Simulation summary

Task: estimate the ωB97M-V//PBE0-D3(BJ) result for gaseous Co(dmp)2 (dmp: 3-dimethylaminopropyl) (remark: a ground state's spin is unsure).
Answer: energy of the quartet relative to the doublet 4.9 kJ/mol